When Ge substituting for Sn (10-fold site) in Au7In6Sn2 [R3] (1 in 4) is calculated with PET-OMAD-S (machine-learned potential), the ΔE_sub is 0.16 eV.

We ran TM on a Sn_Al center (next to 4 Rh and 4 Ru) in Ru3RhAl4 [P4/mmm, no. 123] (sublattice concentration 1/16) (remark: doubtful: it includes the strain energy of another functional's geometry) and found that its ΔE_sub is 1.02 eV.

When a Zn_Ga center in TiCoPdGa [I-4m2, no. 119] (sublattice concentration 1/8) is calculated with PET-OMat-S (machine-learned potential), the ΔE_sub is 0.38 eV.

When a Ge_In center (site 1 of 2) in Na3InP2 [P2_1/c, no. 14] (sublattice concentration 1/8) is calculated with OFR2 (remark: doubtful: it includes the strain energy of another functional's geometry), the ΔE_sub is 1.03 eV.

We ran DFT-LDA on a Ge_Pb center (site 3 of 3) in Pb5Sn3Te8 [Cmmm, no. 65] (sublattice concentration 1/10) and found that its ΔE_sub is 0.72 eV.

When an Ag_Rh center in skutterudite rhodium triphosphide (sublattice concentration 1/8) is calculated with PET-OMat-S (machine-learned potential), the ΔE_sub is 3.48 eV.

We ran AM05 on Si substituting for Ru in RuAl2 [I4/mmm] (1 in 9) (remark: doubtful: it includes the strain energy of another functional's geometry) and found that its ΔE_sub is 3.20 eV.

We ran r²SCAN on a Hg_Al center in AuAlS2 [Ibam, no. 72] (sublattice concentration 1/8) (remark: doubtful: it includes the strain energy of another functional's geometry) and found that its ΔE_sub is 3.42 eV.

We ran SevenNet-0 (machine-learned potential) on a P_N center (site 4 of 4) in TaNb2N3 [P-3m1, no. 164] (sublattice concentration 1/24) and found that its ΔE_sub is 1.03 eV.

When B substituting for C in BaCN2 [R-3c] (1 in 12) is calculated with r²SCAN, the ΔE_sub is 1.03 eV.

When an Al_Sn center in SnZrCl6 [R-3, no. 148] (sublattice concentration 1/4) is calculated with LAK (remark: doubtful: it includes the strain energy of another functional's geometry), the ΔE_sub is -0.20 eV.

When a Cl_O center in Ca6Mg2O [Fm-3m, no. 225] (sublattice concentration 1/4) is calculated with r2SCAN+rVV10, the ΔE_sub is 2.67 eV.

When a Mn_Cu center in SrYCuSe3 [Cmcm, no. 63] (sublattice concentration 1/6) is calculated with GGA-PBEsol, the ΔE_sub is 0.94 eV.

We ran SevenNet-0 (machine-learned potential) on Ta substituting for Sn in ZnSnSb2 [I-42d] (1 in 8) and found that its ΔE_sub is 1.76 eV.

When a Cu_Fe center (next to 8 Fe) in Mn7Fe9 [Pm-3m, no. 221] (sublattice concentration 1/18) is calculated with r²SCAN (remark: doubtful: it includes the strain energy of another functional's geometry), the ΔE_sub is 0.77 eV.

We ran r2SCAN+D3(BJ) on a Cl_Se center (site 1 of 3) in La8Ge3Se5 [R-3m, no. 166] (sublattice concentration 1/10) (remark: doubtful: it includes the strain energy of another functional's geometry) and found that its ΔE_sub is 0.49 eV.